First-principles data

Within RPBE, Au diffusion along the Σ5 (210)[001] symmetric tilt grain boundary in fcc Rh (remark: the same calculation in r2SCAN missed its lab check) is found to have a migration barrier of the pair of substitutional Au and a vacancy on Rh sites (along [001]) of 1.43 eV, a migration barrier of the pair of substitutional Au and a vacancy on Rh sites (along [1-20]) of 1.58 eV, a migration barrier of the Au interstitial or interstitialcy (along [001]) of 1.36 eV and a migration barrier of the Au interstitial or interstitialcy (along [1-20]) of 1.88 eV.